amorphous Al2SiO5, reaction Si-O + H2 → Si-H + H-O of one molecule with one Si-O bond, at one 1.62 Å bond picked as typical, with the attacked Si bonded to 5 O, and the leaving O to 1 Si and 2 Al at angles of 93° and 132° to the bond, in the product / r2SCAN+rVV10 (remark: a learned potential made the glass; other bonds change too; the attacked bond doesn't fully break) / atoms-in-molecules (AIM) charge on the Si undergoing attack 3.20 e / partial charge (Bader) on the leaving O -1.52 e / Bader effective charge of the attacking H atom from the molecule -0.76 e / QTAIM charge of the transferred H atom 0.65 e
phosphosilicate glass (PSG) with P:Si = 1:8 (Si32P4O74 model), reaction Si-O + CH3OH → Si-OCH3 + H-O of one molecule with one Si-O bond, after reaction at a typical 1.61 Å bond between the Si under attack (4 O neighbors) and the leaving O (2 Si neighbors, bond angle 162°) / r2SCAN+rVV10 (remark: the glass is a bond-switching model) / atoms-in-molecules (AIM) charge on the Si undergoing attack 3.26 e / partial charge (Bader) on the leaving O -1.46 e / Bader charge of the oxygen from the molecule -1.38 e / QTAIM charge of the transferred H atom 0.66 e
La2Si2O7 in the amorphous state, reaction Si-O + H2 → Si-H + H-O of one molecule with one Si-O bond, in the product, for one typical 1.61 Å Si–O bond, with the attacked Si bonded to 4 O and the leaving O to 1 Si and 2 La at 100° and 143° to the bond / r2SCAN+rVV10 (remark: a learned potential made the glass; other bonds change too; the attacked bond doesn't fully break) / atoms-in-molecules (AIM) charge on the Si undergoing attack 3.14 e / partial charge (Bader) on the leaving O -1.50 e / Bader effective charge of the attacking H atom from the molecule -0.67 e / QTAIM charge of the transferred H atom 0.66 e
Si30C10O55H30 supercell representing OSG (SiCOH) with 1 terminal methyl per 3 Si, reaction Si-CH3 + H2S → Si-SH + CH4 of one molecule with one Si-CH3 bond, at one 1.84 Å bond picked for a low product, with the attacked Si bonded to 3 O and 1 C, and the leaving C to 3 H and 1 Si at angles of 110°, 111° and 112° to the bond, at the transition state / r2SCAN+rVV10 (remark: the glass is a bond-switching model) / atoms-in-molecules (AIM) charge on the Si undergoing attack 3.15 e / partial charge (Bader) on the leaving C -0.60 e / Bader charge of the sulfur from the molecule -0.46 e / QTAIM charge of the transferred H atom 0.18 e
OSG (SiCOH) with one methyl group per Si atom (modeled as Si22C22O33H66), reaction Si-CH3 + HBr → Si-Br + CH4 of one molecule with one Si-CH3 bond, after reaction at one Si–C bond (1.84 Å) chosen for its low-lying transition state, where the attacked Si had 3 O and 1 C neighbors and the leaving C had 3 H and 1 Si, at 111°, 111° and 112° to the bond / r2SCAN+rVV10 (remark: the glass is a bond-switching model) / atoms-in-molecules (AIM) charge on the Si undergoing attack 3.13 e / Bader charge of the bromine from the molecule -0.70 e
amorphous Si4O5N2, reaction Si-N + H2 → Si-H + H-N of one molecule with one Si-N bond, at one 1.71 Å bond picked as typical, with the attacked Si bonded to 1 O and 3 N, and the leaving N to 3 Si at angles of 113° and 119° to the bond, before the molecule comes / r2SCAN+rVV10 (remark: a learned potential made the glass) / atoms-in-molecules (AIM) charge on the Si undergoing attack 3.13 e / partial charge (Bader) on the leaving N -2.32 e
Si2N2O in the amorphous state, reaction Si-N + H2S → Si-SH + H-N of one molecule with one Si-N bond, at one 1.69 Å bond picked as typical, with the attacked Si bonded to 3 N and 1 O, and the leaving N to 3 Si at angles of 121° and 139° to the bond, with the molecule beside it, before it reacts / r2SCAN+rVV10 (remark: a learned potential made the glass; other bonds change too) / atoms-in-molecules (AIM) charge on the Si undergoing attack 3.07 e / partial charge (Bader) on the leaving N -2.32 e / Bader charge of the sulfur from the molecule -0.26 e / QTAIM charge of the transferred H atom 0.04 e
SiO2 glass of ordinary density modelled by the bond-switching method, reaction Si-O + HBr → Si-Br + H-O of one molecule with one Si-O bond, with the unreacted molecule near a typical 1.61 Å bond between the Si to be attacked (4 O neighbors) and the leaving O (2 Si neighbors, bond angle 146°) / r2SCAN+rVV10 (remark: the glass is a bond-switching model) / atoms-in-molecules (AIM) charge on the Si undergoing attack 3.27 e / partial charge (Bader) on the leaving O -1.63 e / Bader charge of the bromine from the molecule -0.07 e / QTAIM charge of the transferred H atom 0.12 e
porous OSG (SiCOH) with CH3/Si = 2/3 (Si27C18O45H54 cell), reaction Si-CH3 + HBr → Si-Br + CH4 of one molecule with one Si-CH3 bond, reactant complex at a single typical site: bond length 1.84 Å, Si under attack with 3 O and 1 C neighbors, departing C with 3 H and 1 Si neighbors at 110°, 111° and 112° to the bond / r2SCAN+rVV10 (remark: the glass is a bond-switching model) / atoms-in-molecules (AIM) charge on the Si undergoing attack 3.16 e / partial charge (Bader) on the leaving C -0.77 e / Bader charge of the bromine from the molecule -0.24 e / QTAIM charge of the transferred H atom 0.22 e
glassy SiO_x at x = 1.75 (Si40O70 structural model), reaction Si-O + HCl → Si-Cl + H-O of one molecule with one Si-O bond, at one 1.65 Å bond picked for a low transition state, with the attacked Si bonded to 3 O and 1 Si, and the leaving O to 2 Si at an angle of 135° to the bond, before the molecule comes / r2SCAN+rVV10 (remark: the glass is a bond-switching model) / atoms-in-molecules (AIM) charge on the Si undergoing attack 2.45 e / partial charge (Bader) on the leaving O -1.64 e
hydrogenated amorphous silicon carbide (SiC:H) with 42% H (modelled as Si40C44H60), reaction Si-CH3 + CH3OH → Si-OCH3 + CH4 of one molecule with one Si-CH3 bond, at one 1.89 Å bond picked for a low product, with the attacked Si bonded to 4 C, and the leaving C to 3 H and 1 Si at angles of 104°, 109° and 122° to the bond, with the molecule beside it, before it reacts / r2SCAN+rVV10 (remark: the glass is a bond-switching model) / atoms-in-molecules (AIM) charge on the Si undergoing attack 2.78 e / partial charge (Bader) on the leaving C -0.69 e / Bader charge of the oxygen from the molecule -1.20 e / QTAIM charge of the transferred H atom 0.61 e
amorphous hydrogenated silicon carbonitride (a-SiCN:H) containing 21 at.% hydrogen (Si46N32C26H28 model), reaction Si-N + HCl → Si-Cl + H-N of one molecule with one Si-N bond, at one 1.79 Å bond picked for a low product, with the attacked Si bonded to 1 H and 3 N, and the leaving N to 3 Si at angles of 89° and 120° to the bond, in the product / r2SCAN+rVV10 (remark: the glass is a bond-switching model) / atoms-in-molecules (AIM) charge on the Si undergoing attack 2.96 e / partial charge (Bader) on the leaving N -2.00 e / Bader charge of the chlorine from the molecule -0.78 e / QTAIM charge of the transferred H atom 0.44 e
non-crystalline SiO2 with 1 mol of OH per 6 mol of Si (simulation cell Si36O75H6), reaction Si-OH + H2S → Si-SH + H2O of one molecule with one Si-OH bond, at one 1.61 Å bond picked as typical, with the attacked Si bonded to 4 O, and the leaving O to 1 H and 1 Si at an angle of 120° to the bond, in the product / r2SCAN+rVV10 (remark: the glass is a bond-switching model) / atoms-in-molecules (AIM) charge on the Si undergoing attack 3.14 e / Bader charge of the sulfur from the molecule -0.68 e
MgSiO3 in the amorphous state, reaction Si-O + HBr → Si-Br + H-O of one molecule with one Si-O bond, at one 1.64 Å bond picked for a low transition state, with the attacked Si bonded to 4 O, and the leaving O to 2 Si and 1 Mg at angles of 124° and 130° to the bond, with the molecule beside it, before it reacts / r2SCAN+rVV10 (remark: a learned potential made the glass; other bonds change too) / atoms-in-molecules (AIM) charge on the Si undergoing attack 3.24 e / partial charge (Bader) on the leaving O -1.67 e / Bader charge of the bromine from the molecule -0.63 e / QTAIM charge of the transferred H atom 0.55 e
CaMgSi2O6 in the amorphous state, reaction Si-O + HF → Si-F + H-O of one molecule with one Si-O bond, encounter complex at a typical 1.67 Å bond, attacked Si 4-fold coordinated by O, leaving O bound to 2 Si and 1 Ca at 88° and 111° to the bond / r2SCAN+rVV10 (remark: a learned potential made the glass; other bonds change too) / atoms-in-molecules (AIM) charge on the Si undergoing attack 3.21 e / partial charge (Bader) on the leaving O -1.66 e / Bader charge of the fluorine from the molecule -0.80 e / QTAIM charge of the transferred H atom 0.70 e
non-crystalline SiOCN with 11 atom % H (represented by Si40O40N18C10H14), reaction Si-C + CH3OH → Si-OCH3 + H-C of one molecule with one Si-C bond, cleavage product of one typical scissile bond (1.84 Å), from attack at Si bearing 1 O and 3 C, leaving-group C attached to 2 H and 2 Si at 105°, 109° and 114° to the original bond / r2SCAN+rVV10 (remark: the glass is a bond-switching model) / atoms-in-molecules (AIM) charge on the Si undergoing attack 2.97 e / partial charge (Bader) on the leaving C -0.68 e / Bader charge of the oxygen from the molecule -1.41 e / QTAIM charge of the transferred H atom 0.03 e